First-principles data

MnFePtPd$_{9}$ intermetallic (P3m1, trigonal)
functional: PBE
total magnetic moment per atom: 0.84 Bohr magnetons per atom

CrFeCl3Br3 (R3)
functional: LDA
remark: doubtful: it includes the strain energy of another functional's geometry
formation energy from the elements: -0.95 eV atom⁻¹

LuMnNi4In2 (R-3m)
functional: PET-OMat-S (machine-learned potential)
lowest Γ-point phonon frequency excluding acoustic modes (imaginary reported as negative): 71.97 cm-1

Pd$_{2}$InSn intermetallic (P4/mmm, tetragonal)
functional: WC
calculated E$_{gap}$: 0.00 eV

barium tin titanium oxide Ba$_{2}$SnTiO$_{6}$ (Fm-3m, cubic)
functional: r2SCAN
volume per atom: 13.4 Å³/atom

HoEuPd$_{3}$Ga$_{5}$ intermetallic (Cmc2$_{1}$, orthorhombic)
functional: PBE+U
formation energy from the elements: -0.66 eV atom⁻¹

ZrTi3O8 (C222), +1.5% uniaxial strain along [010]
functional: r2SCAN+rVV10
remark: doubtful
reciprocal of the direction-averaged inverse hole effective mass: 2.584 m₀

cobalt boride CoB (Cmcm, orthorhombic)
functional: PBE
DOS within ~0.2 eV of E$_{F}$: 0.350 states/eV per atom
⟨v$_{F}$⟩: 3.206 10⁵ m/s

1T-GeSe2 (P-3m1), on the lattice of SnSe2
functional: LDA (VWN)
⟨v$_{F}$⟩: 3.228 10⁵ m/s

BaPbHf2O6 (P4/mmm)
functional: PBEsol
calculated E$_{gap}$: 3.41 eV

calcium titanium tin oxide Ca$_{2}$TiSnO$_{6}$ (Pmm2, orthorhombic)
functional: SevenNet-l3i5 (machine-learned potential)
formation energy from the elements: -2.59 eV atom⁻¹

Ge$_{2}$Si$_{3}$C$_{3}$Sn$_{2}$ (R3m, rhombohedral)
functional: SevenNet-0 (machine-learned potential)
formation energy from the elements: 0.30 eV atom⁻¹